Simulation summary

formula  space group  case  functional  remark  formation energy with Fermi level in mid gap [eV]  most stable charge with Fermi level in mid gap [e]
zinc-blende BP  F-43m  gallium atom occupying a boron lattice site (Ga_{B}), atoms exchanged with reservoirs of the pure elements  r2SCAN with HSE06 band edges  not checked against measurements  2.03  0.00
zinc-blende GaAs  F-43m  interstitial Ru, with the pure elements as reservoirs  r2SCAN with HSE06 band edges  a lower state may be missing; not checked against measurements  2.91  0.00
h-BN  P63/mmc  interstitial Pt, with the pure elements as reservoirs  rev-vdW-DF2 with HSE06 band edges  a lower state may be missing; not checked against measurements  3.91  0.00
rhombohedral GeTe  -  copper atom occupying a germanium lattice site (Cu_{Ge}), atoms exchanged with reservoirs of the pure elements  r2SCAN+rVV10 with HSE06 band edges  not checked against measurements  -0.09  -1